Formula & Symmetry & Case & measured & Method & Remark & Result \\
\hline
LiInF$_{4}$ & #65 & - & - & GGA-PBEsol & - & static permittivity 8 \\
Cu$_{2}$InGaSe$_{2}$S$_{2}$ & #42 & uniaxial strain ε = -2.25% along [010] & - & GGA-PBEsol & - & volume 21 Å³/atom \\
VWCuPt & #47 & - & - & r²SCAN & - & energy of formation -0.1 eV/atom \\
Ca3N2 & C2/m & - & - & PET-MAD-S 1.6 (machine-learned potential) & - & volume 17 Å³/atom \\
cubic perovskite SrFeO3 & Pm-3m & +1.5% biaxial strain in the (110) plane & unstrained SrFeO3 (perovskite, Pm-3m): ordered moment = 2.7 μB (for Fe, 77 K, helical spin structure) & HSE & - & density of states within about 0.2 eV of the Fermi level 0.081 states/eV per atom; spin polarisation near the Fermi level 100 %; largest spin moment on one atom 3.665 μB; energy relative to the unstrained cell 5.347 meV/atom; mean in-plane stress, positive in tension 4.941 GPa \\
Sc$_{3}$Ni$_{2}$Cd & #123 & - & - & r²SCAN & - & density of states within about 0.2 eV of the Fermi level 0.655 states/eV per atom; shear modulus (Hill average) 41.90 GPa; Young's modulus (Hill average) 109.5 GPa; elastic constant C11 161.4 GPa; elastic constant C12 59.26 GPa; elastic constant C13 74.80 GPa \\
TiNbMoGa & P4mm & - & - & r²SCAN & - & resistivity from phonons at 300 K (in the basal plane) 32.78 μΩ cm; resistivity from phonons at 300 K (along c) 34.21 μΩ cm; electron-phonon coupling constant λ 0.291; electrons' mean free path at 300 K 7.864 nm \\
RbKAu$_{2}$SeS & #38 & - & - & r²SCAN & - & mean electron mass 0.41 m_e \\
Sc$_{4}$Ga$_{3}$N$_{7}$ & #71 & - & - & GGA-PBEsol & - & energy of formation -1.2 eV/atom \\
Ba2CuO4 & I4/mmm & on the lattice of Ba2AgO4 & - & PBEsol+DMFT & - & largest lasting moment of a d shell in the paramagnet 0.000 μB; largest instantaneous moment of a d shell 0.866 μB; mass enhancement of the quasiparticles 1.056 \\
TaVMn & #74 & - & - & WC & doubtful: it includes the strain energy of another functional's geometry & energy of formation -0.2 eV/atom \\
HfO$_{2}$ (hafnium(IV) oxide) & #29 & uniaxially strained by +1% along [100], zero transverse strain & HfO2 (phase not stated): band gap = 5.6 eV (approximate, gate dielectric) & WC & - & computed band gap 4.2 eV \\